{"compound": "β-Si3N4 (0001) facet functionalized with NH2 at 6.0/nm² and NH at 6.0/nm²", "system": "surface N atom (bonded to H and Si, and to Si of the adsorbate; accepting an H bond from N, donating an H bond to N; level with the adsorbate-free surface's top heavy atom) beside the adsorbed product of the step N-SiH(NMe2)2* + NH3 → N-SiH(NH2)(NMe2)* + HNMe2 (earlier: SiH(NMe2)3 binds at N-H and loses NMe2 as HNMe2), coverage 0.67 per nm²", "method": "r2SCAN on r2SCAN+rVV10 geometries", "remark": "the product may have lower forms", "atoms-in-molecules (AIM) charge on N in the ground state [e]": -2.02, "final-state partial charge on N from Bader analysis, including the charge of the core hole [e]": -1.60}
{"compound": "an isolated pair of neutral Tc and Os atoms", "system": "lowest electronic state found, relative to the separate atoms", "method": "scalar-relativistic Hartree-Fock", "remark": "not checked against measurements", "interaction energy at a separation of 0.8 Å [eV]": 662.1, "interaction energy at a separation of 0.9 Å [eV]": 390.9, "interaction energy at a separation of 1 Å [eV]": 233.9}
{"compound": "lone Rh adatom on the Ru(0001)-(1×1)-H surface with H at the fcc sites", "method": "transition-state theory on r2SCAN+rVV10", "remark": "this method missed its lab check on barriers; it has partly or wholly broken a bond of the surface; the prefactor is assumed, and may be tenfold off", "surface-diffusion hop rate per path, lowest-barrier direction, 25 °C [s⁻¹]": 320000, "surface-diffusion hop rate per path, lowest-barrier direction, 100 °C [s⁻¹]": 1.2e+07, "surface-diffusion hop rate per path, lowest-barrier direction, 250 °C [s⁻¹]": 7.7e+08, "surface-diffusion hop rate per path, lowest-barrier direction, 400 °C [s⁻¹]": 8.3e+09}
{"compound": "alpha-Al2O3", "space_group": "R-3c", "system": "Ge on Al's site next to a vacancy of Al, charge 0, spin 1, about C1 symmetry, nucleus: Al with 6 O at 1.84 to 1.99 Å, 1.87 Å from the atom with the most spin, mean of 2 alike", "method": "HSE06", "remark": "the ground state is unsure", "²⁷Al nuclear quadrupole coupling constant (NQCC) [MHz]": -1.97, "η_EFG": 0.39, "Voronoi spin population of the atom [electrons]": -0.004, "integrated s spin density inside the atomic PAW sphere [electrons]": -0.002, "p-projected spin magnetization within the atom's PAW sphere [electrons]": -0.004}
{"compound": "isolated slab with 6 metal-atom layers built from bulk non-polar Pbcn Hf0.5Zr0.5O2 in the (100) orientation", "system": "indexed on a 4.9 × 5.7 × 5.2 Å cell, Hf and Zr in alternate planes, with 1 H2O taken up on each face per 30 Å² cell", "method": "HSE06 on r2SCAN+rVV10 geometries", "remark": "not checked against measurements; sensitive to the arrangement of H; the k-mesh can miss a band edge", "average ionization potential of the two surfaces [eV]": 7.55, "depth of the conduction band minimum below the vacuum level, averaged over both faces [eV]": 2.08, "calculated energy gap (counting any surface states) [eV]": 5.48}
{"compound": "the gas-phase ligand exchange ReCl5 + Si2H6 → ReHCl4 + SiH3SiH2Cl", "method": "ωB97X-D3(BJ)", "r(Re–H) for the bond formed in the first product [Å]": 1.63, "Mayer bond index for the Re-H bond formed in the first product": 0.94, "Hirshfeld atomic charge of rhenium in product 1 [e]": 0.43, "Si-Cl distance (new bond, second product) [Å]": 2.06, "Si–Cl Mayer bond order in the second product (new bond)": 1.11, "Si Hirshfeld charge (reaction site, product 2) [e]": 0.25}
{"compound": "the aqueous conversion of [Ni(OH)4(H2O)]²⁻ (square pyramidal, triplet) to [Ni(OH)4]²⁻ (tetrahedral, triplet)", "system": "balanced by liquid water", "method": "ωB97M-V/SMD//B3LYP-D4 with 12 explicit outer waters and a learned potential's vibrations", "remark": "not checked against measurements; unsure by about 10 kJ/mol", "standard-state Gibbs free energy change (25 °C) [kJ/mol]": 19.0}
{"compound": "2H-WS2", "system": "Al at an interstitial site", "method": "HSE06", "remark": "a lower state may be missing; a further charge may be stable; this method missed its lab check", "lowest stable charge state q [e]": 0.00}